Calculated properties

Q: What does PBEsol + non-self-consistent spin-orbit coupling on rescaled r2SCAN geometries give for an isolated 1.37 nm thick (100) slab of ZrN (space group Fm-3m, No. 225) (number of atomic layers N = 6)?
A: The density of states at the Fermi level is 0.270 states/(eV atom).

Q: What does LAK ΔSCF on r2SCAN geometries give for a Zn atom (neighbours O at 1.92, 1.98 and 2.14 Å; H at 1.64 Å; nearest metal Zn at 2.72 Å; 1.64 Å from the defect) at an O vacancy holding one H (charge -1; as H on metal; the missing O was bonded to 2 In, 1 Ga and 1 Zn; nearest metals In at 1.6 Å, In at 2.0 Å, Zn at 2.2 Å, Ga at 3.3 Å and Ga at 3.4 Å) in am-InGaZnO4 (remark: not checked against measurements; a learned potential made the glass; metals trap two of the electrons, and in HSE06 such forms are almost never as stable as charge +1; without the cell's charged background, about 0.2 eV higher per unit of positive charge)?
A: The core-level Zn 2p binding-energy shift (relative to its element's mean in the defect-free film) is 0.13 eV.

Task: estimate the rev-vdW-DF2 result for PH3 adsorbate on a bare β-Mo2N(001) slab (coverage 0.69 per nm², reacted: split into PH (on Mo) and 2 × H (on Mo), 2 P-H bonds opened) (remark: the same calculation in r2SCAN+rVV10 missed its lab check; the surface is metastable, as it has a lower form; other products may be lower).
Answer: reactive adsorption energy from the gas (negative if exothermic) -3.20 eV

Task: estimate the detailed balance with unit sticking on optB88-vdW//rev-vdW-DF2 result for CoCp(CO)2 adsorbed on Co/Si-terminated CoSi2(110) (remark: the same calculation in rev-vdW-DF2 missed its lab check on binding energies).
Answer: log10 of the desorption rate constant in s⁻¹ (200 °C) -0.8, log10 of the desorption rate constant in s⁻¹ (300 °C) 2.5 and log10 of the desorption rate constant in s⁻¹ (400 °C) 4.8

Task: estimate the LAK ΔSCF on r2SCAN geometries result for a Ti atom (bonded to 3 N at 2.08 to 2.11 Å; in the electrode's outer plane) in a stack of metal-insulator-metal stack of monoclinic (001) HfO2 with (111) TiN electrodes (remark: atoms' shifts narrowly missed their lab check; one small model of the interface).
Answer: core-level Ti 2p3/2 binding energy (from the Fermi level, calibrated to one measured line) 454.59 eV and core-level Ti 2p binding-energy shift (relative to the mean line inside the electrode) -0.49 eV

Task: estimate the HSE06 (partly with r2SCAN force constants) + T-matrix and Boltzmann transport result for Ti replacing Mg in B1 MgO (q = +2, n_def = 1 × 10²⁰ cm⁻³, no scattering by free carriers) (remark: the same calculation in r2SCAN missed its lab check on dopants that give free carriers; the defect's scattering is probably a little low).
Answer: lattice thermal conductivity at 200 K 68.7 W/(m K), lattice thermal conductivity at 400 K 33.6 W/(m K) and lattice thermal conductivity at 600 K 21.9 W/(m K)

Task: estimate the transition-state theory on ωB97M-V//r2SCAN+rVV10 result for the reaction O-[C6H15Si]* + HfCp(NMe2)3 → O-Hf(C5H5)(NMe2)2* + [C6H15Si]NMe2 (HfCp(NMe2)3 = (cyclopentadienyl)tris(dimethylamido)hafnium) at a full inhibitor layer of butyl(dimethylamino)dimethylsilane (bound by SiMe2(nBu)(NMe2) + H* → SiC6H15* + C2H7N; 2.5 per nm²) on amorphous HfO2 with 6.7×10¹⁴ OH/cm² (A = 1.19 nm², P = 10 Pa) (remark: not checked against measurements; from a constrained structure, not a true saddle; one patch of a glass that a learned potential made; the final products' energy is unknown; with estimated vibrations).
Answer: log10 of the net rate per site in s⁻¹, ignoring competing reactions (150 °C) -46.4, log10 of the net rate per site in s⁻¹, ignoring competing reactions (250 °C) -38.9 and log10 of the net rate per site in s⁻¹, ignoring competing reactions (350 °C) -33.8

Task: estimate the r2SCAN+rVV10 result for a full inhibitor layer of 1,2,4-triazole (bound by triazole → C2H3N3*) on bare Ru(0001) (1.57 nm² cell, 3.8 molecules per nm²).
Answer: diameter of the widest opening once the most weakly held molecule is removed 3.7 Å, fraction of the surface covered by the molecules' van der Waals spheres 0.89, diameter of the widest opening 1.8 Å and mean height of the molecules' top atoms above the surface 3.8 Å

Task: estimate the rev-vdW-DF2 result for adsorbed CH3NC on Ir(111).
Answer: shortest bond from adsorbate C to surface Ir 1.89 Å, longest C-N bond length within the adsorbate 1.41 Å and C-H bond length within the adsorbate 1.10 Å

Q: What does ωB97M-V//ωB97X-D3(BJ) give for the gas-phase dissociative electron attachment e⁻ + BH(OEt) → B(OEt)⁻ (as loosely held pieces) + H (remark: not checked against measurements)?
A: The thermochemical threshold energy at 0 K is 1.45 eV.

Task: estimate the PBE0-D3(BJ) on r2SCAN+rVV10 geometries result for the reaction Si-O + H2O → Si-OH + H-O of one molecule with one Si-O bond in Si4O5N2 in non-crystalline form (representative scissile bond of 1.61 Å, attacked Si center bearing 3 O and 1 N, departing O 2-fold coordinated by Si with a bond angle of 149°) (remark: not checked against measurements; a learned potential made the glass).
Answer: energy of the molecule beside the bond before it reacts (relative to the free gas and the empty glass) -0.07 eV

Task: estimate the DFT-PBEsol result for AlN in the flat-layer P6_3/mmc-type hexagonal structure (planarity imposed), with Mg on 8.33% and Ta on 4.17% of cation sites (fully relaxed, single Al42Mg4Ta2N48 SQS) (remark: the same calculation in HSE06 missed its lab check).
Answer: computed band gap (counting any defect levels) 1.74 eV

Task: estimate the RPBE//rev-vdW-DF2 result for the reaction SiCl2I* → SiCl2* + I* on Ni/Si-terminated NiSi(111).
Answer: activation barrier from the adsorbed reactant 0.14 eV

Q: What does ωB97M-V//r2SCAN+rVV10 give for the reaction C5H7O2* + H* → Hacac at a full inhibitor layer of acetylacetone (enol) (bound by Hacac + OH* → C5H7O2* + H2O; 3.6 per nm²) on amorphous Al2O3 with 7.2 OH per nm² (1.11 nm² cell) (remark: r2SCAN+rVV10 missed its lab check on layers' densities and losses; one patch of a glass that a learned potential made; the slab has a lower form)?
A: The activation barrier is 1.21 eV, the reaction energy (to the adsorbed products) is 0.52 eV, the reaction energy (to the separated products) is 1.32 eV and the desorption energy of the gaseous product is 0.80 eV.

Task: estimate the DFT (r2SCAN) result for an interstitial Cl atom complexed with substitutional Sb in Si-I (charge 0, C1 symmetry, local vibrational mode: the only one) (remark: may depend on the cell's size and k-points).
Answer: share of the mode's kinetic energy (on a Si 2.08 Å from the defect's Cl) 0.37, share of the mode's kinetic energy (on a nearby Si, the higher in share of 2 such) 0.21, share of the mode's kinetic energy (on the defect's Cl) 0.14 and share of the mode's kinetic energy (on a nearby Si, the lower in share of 2 such) 0.07

Q: What does DFT (r2SCAN) give for an O atom (of a hydroxyl; neighbours Zn at 2.09 Å (which has 5 O), In at 2.18 Å (6 O), In at 2.34 Å (6 O); H at 0.994 Å; 0.99 Å from the defect) at interstitial H (charge +1; as a hydroxyl; nearest metals Zn at 2.3 Å, In at 2.6 Å, In at 2.6 Å, Zn at 2.6 Å and In at 3.0 Å) in a-InGaZnO (In:Ga:Zn = 4:2:3) (remark: such values missed their lab check; a learned potential made the glass; the structure isn't a minimum in HSE06; includes a lasting rearrangement of the glass)?
A: The quadrupole coupling C_Q of ¹⁷O is -4.65 MHz and the field-gradient asymmetry η is 0.29.

Q: What does DFT (r2SCAN) give for an In atom (bonded to 5 O; 3.47 Å from the defect) at an O vacancy holding one H (charge +1; as H on metal; the missing O was bonded to 1 In and 2 Zn; nearest metals Zn at 1.8 Å, Zn at 1.9 Å, In at 2.8 Å, Zn at 2.8 Å and Zn at 3.3 Å) in amorphous In-Ga-Zn oxide (In:Ga:Zn = 1:1:2) (remark: not checked against measurements; a learned potential made the glass; without the cell's charged background, about 0.2 eV higher per unit of positive charge; with the core hole its sign may differ)?
A: The initial-state In 1s binding-energy shift (relative to its element's mean in the defect-free film) is 0.22 eV and the initial-state In 1s binding-energy shift (relative to the same atom without the defect) is 0.14 eV.

Q: What does rev-vdW-DF2 give for Co(CH3C(CH2)CH3)Cl adsorbed on Al/Co-terminated CoAl(110)?
A: The net Bader charge on the adsorbate is -1.09 e, the work function change on adsorption (one adsorbate per 0.91 nm²) is -0.57 eV and the highest harmonic wavenumber of the adsorbate is 3018 cm-1.

Task: estimate the r2SCAN+rVV10//rev-vdW-DF2 result for the reaction SiOH* → OH* + Si* on Si-terminated tetragonal WSi2(112) (remark: not checked against measurements).
Answer: reaction energy (each species adsorbed separately) -0.52 eV

Task: estimate the r2SCAN-D4//ωB97X-D3(BJ) result for the exit-channel complex of the gas-phase MoCl5 + Si(NH2)4 → Mo(NH2)Cl4 + SiCl(NH2)3 reaction (doublet; second reactant: a molecular model of an amino group; surface modeled: silicon nitride) (remark: not checked against measurements).
Answer: enthalpy at 298 K relative to the separated reactants -130.3 kJ/mol

Q: What does B3LYP-D4/C-PCM give for the Ti(OH)3-NH2 + HF reaction in water (Ti–N cleavage, cluster model of an oxidized Ti nitride surface) (3 extra explicit H2O, [etchant] = 1 M, incoming ligand coordinates to the metal first) (remark: this method missed its lab check; the metal has fewer neighbors than in many solids, so may react far more easily than its film; the metal may hold too few waters; ωB97M-V's barriers on metals are below measured ones)?
A: The Gibbs energy rise at 25 °C (between the two points that set ωB97M-V's barrier) is 32.9 kJ/mol.

Task: estimate the r2SCAN+rVV10 on rescaled rev-vdW-DF2 geometries result for substitutional Ta at the Cu site 1.0 Å below the Al-terminated θ-CuAl2(001) surface (remark: the same calculation in rev-vdW-DF2 missed its lab check on pure metals).
Answer: substitution energy (Ta taken from solid Ta, Cu returned to solid Cu) 1.26 eV

Task: estimate the optB88-vdW//r2SCAN+rVV10 result for MoO2Cl2 adsorbed on a full inhibitor layer of (diethylamino)trimethylsilane (bound by SiMe3(NEt2) + H* → SiC3H9* + C4H11N; 2.8 per nm²), less one molecule per cell, on amorphous SiO2 with 4.1×10¹⁴ OH/cm² (1.45 nm² periodic slab model) (remark: not checked against measurements; one patch of a glass that a learned potential made; the slab has a lower form).
Answer: molecular adsorption energy (negative if bound) -0.62 eV

Q: What does rev-vdW-DF2 give for AlH(ads) → Al(ads) + H(ads) on Al3Ta(110) (Al termination) (remark: this method puts whole depositions too far uphill)?
A: The reaction energy (each species adsorbed separately) is -0.11 eV.